amorphous SiO₂ slab bearing 4.1 OH per square nanometer of surface, band of the O-H stretch of hydrogen-bonded OH bonded to Si (the lower in wavenumber of 2 such; one mode per cell) at the reacting site before the step O-H* + Si(nPr)(OMe)3 → O-Si(OMe)3* + C3H8, 1.5 nm² cell
functional: r²SCAN+rVV10
remark: one small patch, and a learned potential made the glass
mean length of the bonds involved in the stretch: 0.978 Å
Cartesian force constant of the bonded pair projected onto the bond axis: 41.0 eV/Å²
d(H···O): 1.68 Å

Si(100)-(2×1), with one OH and one H on each dimer, and every OH on the same side of the row, band of the symmetric Mo-O stretch of O bonded to Mo (one mode per cell) at the reacting site before the step O-H* + O-MoO2Cl* → (O)2MoO2* + HCl (earlier: MoO2Cl2 binds at O-H and loses Cl as HCl), 1.2 nm² cell
functional: rev-vdW-DF2
mean length of the bonds involved in the stretch: 1.703 Å

one-third dissociated H₂S monolayer on zinc-blende ZnS(110) (one molecule per surface Zn, fragments SH and H), band of the symmetric Hf-Cl stretch of Cl bonded to Hf (mixed with the Zn-S stretch of SH bonded to Hf and Zn; one mode per cell) at the reacting site after the step S-H* + HfCl4 → S-HfCl3* + HCl, 1.2 nm² cell
functional: rev-vdW-DF2
remark: the product may have lower forms
mean length of the bonds involved in the stretch: 2.362 Å

hydroxylated monoclinic ZrO2(001), with 7.5 bridging OH per nm², band of the antisymmetric Zr-O stretch of OH bonded to two Zr (2 modes per cell) at the reacting site after the step O-H* + HfCl4 → O-HfCl3* + HCl, 1.1 nm² cell
functional: DFT (PBEsol)
remark: the product may have lower forms
mean length of the bonds involved in the stretch: 2.104 Å